Computed values

amorphous In-Ga-Zn oxide (In:Ga:Zn = 2:3:1), O atom (bonded to 1 In, 1 Ga and 2 Zn; 3.85 Å from the defect) at interstitial H (charge -1; as a hydroxyl; nearest metals Ga at 2.1 Å, Ga at 2.3 Å, In at 2.4 Å, Zn at 2.7 Å and Zn at 3.2 Å)
functional: r2SCAN
remark: not checked against measurements; a learned potential made the glass; the structure isn't a minimum in HSE06; metals trap two of the electrons, and in HSE06 such forms are almost never as stable as charge +1; without the cell's charged background, about 0.2 eV higher per unit of positive charge; with the core hole its sign may differ
initial-state O 1s binding-energy shift (relative to its element's mean in the defect-free film): 0.11 eV
initial-state O 1s binding-energy shift (relative to the same atom without the defect): 0.04 eV

Mo(HCl)(NH)* dissociation to Mo(NH)* + HCl* on β-Mo$_2$N(001) (Mo/N termination)
functional: RPBE//rev-vdW-DF2
remark: this method puts whole depositions too far uphill; the program warned about an electronic state
reaction energy (each species adsorbed separately): 0.17 eV

tetragonal (P42/nmc) HfO2 with S on 1.56% of the anion sites, stress-free, Hf32O63S cell
functional: PBEsol
remark: the same calculation in r2SCAN+rVV10 missed its lab check; the tetragonal cell is distorted, and is tetragonal only on average; the cell is held, and may deform if free; functionals disagree widely
mean static permittivity (at fixed strain): 25.6
lowest principal static permittivity (at fixed strain): 17.0
middle principal static permittivity (at fixed strain): 28.2
highest principal static permittivity (at fixed strain): 31.6

TaF$_4$ adsorbed on the Al-terminated (110) face of Al$_3$Ta after preadsorption of 2.9 C$_2$H$_5$ species per nm², 1.4 nm² cell
functional: r2SCAN+rVV10//rev-vdW-DF2
remark: the same calculation in rev-vdW-DF2 missed its lab check on clean surfaces
adsorption energy (negative if bound): -3.40 eV
change in adsorption energy from the clean surface (positive if weaker): -0.09 eV

amorphous InZnO_x (In/Zn = 1/5), O atom (bonded to 4 Zn; 3.36 Å from the defect) at an O vacancy (charge 0; the missing O was bonded to 4 Zn; nearest metals Zn at 1.7 Å, Zn at 1.8 Å, Zn at 1.9 Å, Zn at 2.1 Å and Zn at 3.2 Å)
functional: r2SCAN
remark: not checked against measurements; a learned potential made the glass; it may ionize in a larger cell; with the core hole its sign may differ
initial-state O 1s binding-energy shift (relative to its element's mean in the defect-free film): 0.06 eV
initial-state O 1s binding-energy shift (relative to the same atom without the defect): -0.04 eV

gaseous SnMe3(NiPr2), name: (diisopropylamido)trimethyltin
functional: binary-encounter-Bethe (BEB) theory on Hartree-Fock orbitals with an ωB97M-V threshold
remark: not checked against measurements
total electron-impact ionization cross section at 8 eV: 0.178 Å²
total electron-impact ionization cross section at 10 eV: 0.642 Å²
total electron-impact ionization cross section at 12 eV: 1.45 Å²
total electron-impact ionization cross section at 15 eV: 3.78 Å²
total electron-impact ionization cross section at 20 eV: 10.8 Å²
total electron-impact ionization cross section at 30 eV: 20.9 Å²

MgO (magnesium oxide) [#225], cleavage along the (210) plane, with a stepped cut in a cell of 4.20 × 9.38 Å
functional: PBEsol on rescaled r2SCAN geometries
remark: not checked against measurements
relaxed work of separation (both faces together, for the lowest structure found in r2SCAN): 3.03 J/m²

reaction Ti(N(CH3)2)2Cl2* → Ti(N(CH3)2)2Cl* + Cl* on Si-terminated C54-TiSi2(111) precovered with 13.9 H per nm², 1.36 nm² cell
functional: optB88-vdW//rev-vdW-DF2
remark: the same calculation in rev-vdW-DF2 missed its lab check on clean surfaces' barriers; the surface itself rearranges; may include a further rebuilding of the surface; any barrier to entering the layer is left out
energy of the transition state relative to the gas-phase reactant: 0.11 eV

β-silicon nitride, Rh substituting for Si ($\mathrm{Rh_{Si}}$), charge +1, no free-carrier scattering, 1e20 defects/cm³
functional: HSE06 (partly with r2SCAN force constants) + T-matrix and Boltzmann transport
remark: the same calculation in r2SCAN missed its lab check on dopants that give free carriers; the defect's scattering is probably a little low; this method makes the pure crystal's conductivity far too high
mean phonon-defect scattering rate from the force-constant change alone (2 THz): 1.5 ns⁻¹
mean phonon-defect scattering rate from the force-constant change alone (3 THz): 24 ns⁻¹
mean phonon-defect scattering rate from the force-constant change alone (4 THz): 46 ns⁻¹
mean phonon-defect scattering rate from the force-constant change alone (6 THz): 150 ns⁻¹
mean phonon-defect scattering rate from the force-constant change alone (8 THz): 150 ns⁻¹
mean phonon-defect scattering rate from the force-constant change alone (12 THz): 120 ns⁻¹

Si (silicon), B-Mn pair ($\mathrm{B_{Si}}$–$\mathrm{Mn_{i}}$), charge 0, Cs but nearly C3v symmetry, local vibrational mode: the 3rd highest of 3
functional: r2SCAN
remark: less sure, as it changed much in a smaller cell
harmonic wavenumber: 529 cm-1
harmonic wavenumber (¹⁰B in place of ¹¹B at the defect's B): 545 cm-1

O$_2$/amorphous HfO$_2$ adsorption system with a bare substrate, coverage 0.84 per nm², intact
functional: ωB97M-V//r2SCAN+rVV10
remark: not checked against measurements; one small patch, and a learned potential made the glass
adsorption energy (negative if bound): -0.33 eV

wurtzite ZnO [P63mc], Ag on Zn's site next to a vacancy of O, charge +2, spin 1/2, about Cs symmetry, nucleus: O with 3 Zn at 1.98 to 2.01 Å and 1 Ag at 2.13 Å, 2.13 Å from the atom with the most spin
functional: r2SCAN on HSE06 geometries
quadrupole coupling eQVzz/h of ¹⁷O: -4.10 MHz
net spin on the atom (in its Voronoi cell): 0.229 electrons

clean Mo(110), band of the Mo-N stretch of N bonded to two C and two Mo (mixed with the skeletal bend at N bonded to two C and two Mo; one mode per cell) at the reacting site after the step NMe2* → MeN=CH2* + H* (earlier: NMe2 is adsorbed alone), 1.1 nm² cell
functional: rev-vdW-DF2
remark: the product may have lower forms
mean length of the stretching bonds: 2.122 Å

aqueous Si-C bond scission in Si(OH)$_2$F-CH$_3$ (low-k OSG cluster model) by 2 HF, 3 further explicit waters, etchant at 1 mol/L, its parts already together, associative path
functional: ωB97M-V/SMD//B3LYP-D4
remark: this method missed its lab check; the change with temperature is unreliable; B3LYP-D4 and ωB97M-V disagree, so the saddle may be misplaced
Gibbs energy barrier at 80 °C (largest rise from the reactants or any minimum reached first): 148.3 kJ/mol
log10 of the Eyring rate per bond in s⁻¹ (80 °C, 1 mol/L of preassociated etchant): -9.1

zircon-type hafnium silicate, Co substituting for Hf ($\mathrm{Co_{Hf}}$), charge -3, spin 1, about C2v symmetry, nucleus: O with 1 Si at 1.63 Å and 2 Hf at 2.05 to 2.38 Å, 4.57 Å from the atom with the most spin, mean of 2 alike
functional: PBEsol on HSE06 geometries
isotropic ¹⁷O hyperfine coupling a: -1.98 MHz
axial ¹⁷O hyperfine coupling b (A∥ = a + 2b): -0.24 MHz
quadrupole coupling eQVzz/h of ¹⁷O: -2.63 MHz
net spin on the atom (in its Voronoi cell): 0.002 electrons

amorphous GaZnO_x (Ga/Zn = 2/1), O atom (bonded to 1 Ga and 2 Zn at 1.84 to 1.95 Å), defect-free, quenched sample 4
functional: LAK on r2SCAN geometries
remark: such values missed their lab check; a learned potential made the glass
quadrupole coupling C_Q of ¹⁷O: 5.05 MHz

ZnTe [F-43m], antiphase boundary on (112), after sliding sideways from the ideal structure, mean of two inequivalent boundaries
functional: r2SCAN
remark: not checked against measurements
fault energy: 1329 mJ/m²

dissociation of adsorbed RuCl₂(CO)₃ into adsorbed RuCl(CO)₃ and Cl on Zn-precovered Ru(0001) (15.7 Zn atoms per nm²), lateral cell area: 1.02 nm²
functional: harmonic transition-state theory on optB88-vdW//rev-vdW-DF2
remark: the same calculation in rev-vdW-DF2 missed its lab check on clean surfaces' barriers; it may split as it lands; may be too fast, as any rise to the separated fragments isn't counted
log10 of the forward rate constant in s⁻¹ (200 °C): 11.7
log10 of the forward rate constant in s⁻¹ (300 °C): 12.0
log10 of the forward rate constant in s⁻¹ (400 °C): 12.1

clean Al(111), surface Al atom (bonded to 9 Al, and to Co of the adsorbate; 0.2 Å above the adsorbate-free surface's top heavy atom; one of 3 alike) beside the adsorbed product of the step CoCp(CO)2 → Co(C5H5)(CO)* + CO*, coverage 0.91 per nm²
functional: r2SCAN ΔSCF on r2SCAN+rVV10 geometries
remark: its lab check passed, but had no case like this; the product may have lower forms
core-level Al 2p3/2 binding energy (from the Fermi level, calibrated to one measured line): 72.80 eV
core-level Al 2p3/2 binding-energy shift (relative to the substrate's own line): 0.14 eV
initial-state part of the Al 2p3/2 shift (relative to the substrate's own line): 0.17 eV
final-state (screening) part of the Al 2p3/2 shift (relative to the substrate's own line): -0.03 eV

gaseous Zr(NMe2)2(OH), name: bis(dimethylamido)(hydroxo)zirconium
functional: binary-encounter-Bethe (BEB) theory on G0W0 levels//ωB97X-D3(BJ)
remark: not checked against measurements
total electron-impact ionization cross section at 8 eV: 0.685 Å²
total electron-impact ionization cross section at 10 eV: 1.77 Å²
total electron-impact ionization cross section at 12 eV: 3.08 Å²
total electron-impact ionization cross section at 15 eV: 5.70 Å²
total electron-impact ionization cross section at 20 eV: 11.1 Å²
total electron-impact ionization cross section at 30 eV: 18.5 Å²

Al$_2$O$_3$ (amorphous, 7.2 surface OH per nm²), C atom (in C12H33N4Zr; bonded to 2 H, N and C; one of 4 alike) of reacted Zr(NEtMe)4 (turned into C12H33N4Zr (with H from the slab, on O)), coverage 0.45 per nm²
functional: r2SCAN+rVV10
remark: one small patch, and a learned potential made the glass; the surface is metastable, as it has a lower form; other products may be lower
shortest bond length C-H: 1.09 Å
longest bond length C-H: 1.10 Å
bond length C-N: 1.46 Å
bond length C-C: 1.53 Å
height above the adsorbate-free surface's top heavy atom: 3.3 Å

subsurface interstitial O under the ferromagnetic Ni(100) surface, 1.8 O atoms/nm², most stable site 2.15 to 4.3 Å deep
functional: RPBE on rescaled rev-vdW-DF2 geometries
remark: the same calculation in rev-vdW-DF2 missed its lab check on pure metals
absorption energy (O taken from gaseous H2O minus H2, negative if exothermic): 3.03 eV
energy relative to O on the surface: 2.99 eV

Si (Fd-3m) with Mn on 0.781% of the Si sites (3.9×10²⁰ cm⁻³), periodic array of neutral dopants, at the undoped r2SCAN lattice, no spin-orbit coupling
functional: TASK on r2SCAN geometries
remark: not checked against measurements; its carriers are neither clearly free nor bound; the valence band edge is ill-defined
calculated mean energy of the lowest majority-spin impurity band in the gap (above the valence band edge): 0.10 eV
calculated bottom of the lowest majority-spin impurity band in the gap (above the valence band edge): -0.04 eV
calculated top of the lowest majority-spin impurity band in the gap (above the valence band edge): 0.61 eV
filling of the lowest majority-spin impurity band in the gap: 92 %
share on Mn of the lowest majority-spin impurity band in the gap: 29 %
share on Mn's neighbors of the lowest majority-spin impurity band in the gap: 28 %

aqueous-phase [Hf(C$_5$H$_7$O$_2$)$_2$(H$_2$O)$_4$]2+, square antiprismatic, singlet, ligand bound by 4 carbonyl O; ligand, in any protonation state: acetylacetonate
functional: B3LYP-D4/C-PCM with no outer waters
shortest bond length from Hf to the ligand's carbonyl O: 2.127 Å
longest bond length from Hf to the ligand's carbonyl O: 2.140 Å
shortest bond length from Hf to water: 2.285 Å
longest bond length from Hf to water: 2.329 Å